Simulation summary

r2SCAN+rVV10 gives LiMgPS4 (I-4) a ρ of 2.02 g/cm3, an energy relative to competing phases of 36 meV/atom and a cohesive energy (E_coh) of 3.73 eV/atom.
r2SCAN+rVV10 gives NaAgIn2S4 (R-3m) a ρ of 5.04 g/cm3, an energy relative to competing phases of 2 meV/atom and a cohesive energy (E_coh) of 3.57 eV/atom.
r2SCAN meta-GGA gives hexagonal NiCo3 (P6_3/mmc, hexagonal) a ρ of 9.22 g/cm3, an energy relative to competing phases of -15 meV/atom, a cohesive energy (E_coh) of 4.73 eV/atom and a DOS at the Fermi level of 0.50 per eV per atom.
DFT (PBE) gives orthorhombic Bi3Ca2SrCs3 (Pmmn, orthorhombic) a ρ of 4.58 g/cm3, an energy relative to competing phases of 5 meV/atom and a cohesive energy (E_coh) of 2.42 eV/atom.
r2SCAN meta-GGA predicts that tetragonal Ni2SrSiP3 (P4_2/mmc, tetragonal) has a ρ of 4.42 g/cm3, an energy relative to competing phases of 118 meV/atom, a cohesive energy (E_coh) of 4.32 eV/atom and a DOS at the Fermi level of 0.28 per eV per atom.
r2SCAN+rVV10 gives Pb2O3 (Pmn21) a ρ of 9.11 g/cm3, an energy relative to competing phases of 70 meV/atom and a cohesive energy (E_coh) of 4.03 eV/atom. In experiments on Pb2O3 (P21/c), the density is 10.05 g/cm³ (298 K).
r2SCAN meta-GGA gives orthorhombic Al4CO4 (Cmc2_1, orthorhombic) a ρ of 2.74 g/cm3, an energy relative to competing phases of 37 meV/atom and a cohesive energy (E_coh) of 6.18 eV/atom.
r2SCAN+rVV10 predicts that Cs2Ba2V3F12 (P-3) has a ρ of 5.21 g/cm3, an energy relative to competing phases of 38 meV/atom and a cohesive energy (E_coh) of 5.08 eV/atom.